Calculated properties

MACE-MPA-0 (machine-learned potential) run on In2 N5 Sc2 Y1 (space group R3m, #160) finished: c44 = 91.20 GPa, polycrystalline Poisson's ratio ν (Hill average) = 0.242, polycrystalline longitudinal elastic wave velocity vl = 7.063 km/s, transverse elastic wave velocity in the polycrystal = 4.123 km/s, Debye temperature from elastic constants = 581.9 K
SevenNet-0 (machine-learned potential) run on Al5 Cu1 Ir1 Ni3 (space group P4mm, #99) finished: c44 = 32.61 GPa, polycrystalline Poisson's ratio ν (Hill average) = 0.417, polycrystalline longitudinal elastic wave velocity vl = 5.144 km/s, transverse elastic wave velocity in the polycrystal = 1.938 km/s, Debye temperature from elastic constants = 280.1 K
MACE-MPA-0 (machine-learned potential) run on Mn1 Ni1 S2 (space group R-3m, #166) finished: c44 = 42.56 GPa, polycrystalline Poisson's ratio ν (Hill average) = 0.292, polycrystalline longitudinal elastic wave velocity vl = 5.164 km/s, transverse elastic wave velocity in the polycrystal = 2.801 km/s, Debye temperature from elastic constants = 378.5 K
PET-OMat-S (machine-learned potential) run on Fe1 Nb1 Zn2 (space group P4/mmm, #123) finished: c44 = 94.79 GPa, polycrystalline Poisson's ratio ν (Hill average) = 0.320, polycrystalline longitudinal elastic wave velocity vl = 4.958 km/s, transverse elastic wave velocity in the polycrystal = 2.552 km/s, Debye temperature from elastic constants = 347.8 K